Simulation summary

- NaBaLaBr6 [P3], +0.5% biaxial strain in the (0001) plane: HSE06+BSE (remark: doubtful) lowest direct exciton binding energy 0.976 eV, lowest bright exciton energy 4.371 eV, BSE refractive index at 589 nm 2.048
- CaAg₂C₂O₆ [P3̄]: HSE06+BSE lowest direct exciton binding energy 1.119 eV, lowest bright exciton energy 3.623 eV, BSE refractive index at 589 nm 1.804
- Na5CuO2Te [P4/mmm]: HSE06+BSE lowest direct exciton binding energy 1.674 eV
- C₃H₇NO₂ [P1̄], at a pressure of 1 GPa: HSE06+BSE lowest direct exciton binding energy 3.383 eV, lowest bright exciton energy 5.871 eV, BSE refractive index at 589 nm 1.623
- SrMnCl₄ [P2/m]: HSE06+BSE lowest direct exciton binding energy 1.054 eV, lowest bright exciton energy 4.793 eV, BSE refractive index at 589 nm 1.764
- C2H6N10S2 [P-1]: HSE06+BSE lowest direct exciton binding energy 1.342 eV, lowest bright exciton energy 2.178 eV
- C2H12F6N6Ti [C2/m], +2.4% biaxial strain in the (001) plane: G0W0+BSE (remark: doubtful: the cells may be in different spin or electronic states, so their differences needn't come from the stated change) lowest direct exciton binding energy 1.759 eV
- AgZnNbO4 [I-4], on the lattice of AgZnVO4: HSE06+BSE lowest direct exciton binding energy 0.777 eV, lowest bright exciton energy 3.491 eV, BSE refractive index at 589 nm 2.002